First-principles data

Crystal, Symmetry, System, Functional, Remark, Result, experiment
zinc-blende AlSb (110) surface, -, 8.8-Å-thick slab, DFT-r2SCAN, -, electron affinity χ 4.04 eV, "electron affinity = 3.6 eV (single crystal, (110) face, 300 K)"
Sc2Al, P63/mmc, "(11-20) surface, 9.8 Å film", PET-OMat-S (machine-learned potential), -, γ_surf 1.20 J m⁻², -
orthorhombic ordered Zr0.25Ti0.75O2, No. 65, "neutral zirconium-on-titanium antisite defect (site 1 of 2), 24-atom simulation cell, with respect to the elemental phases", DFT-PBE, doubtful: it includes the strain energy of another functional's geometry, ΔE_f -0.55 eV, -
tetragonal Ta3Mo3N4 (110) surface, No. 99, 6.4-Å-thick slab, DFT-PBEsol, -, work function Φ 3.72 eV, -
orthorhombic Y3Ti3Al2C2, No. 35, "substitutional indium impurity at the aluminum site (12-fold site), 1 out of 6", PET-OMat-S (machine-learned potential), -, substitution energy -0.19 eV, -
monoclinic HfZr2TiO8, No. 6, "neutral hydrogen interstitial, supercell of 24 atoms", DFT (LDA), -, net μ_spin per cell 1 Bohr magnetons; largest on-site spin moment 0.401 Bohr magnetons, -
orthorhombic NbW2 (010) surface, No. 65, 9.1-Å-thick slab, PET-OMat-S (machine-learned potential), -, γ_surf 2.84 J m⁻², -
orthorhombic TiMoSi2 (100) surface, No. 31, 5.9-Å-thick slab, DFT-PBE, doubtful: it includes the strain energy of another functional's geometry, γ_surf 1.95 J m⁻², -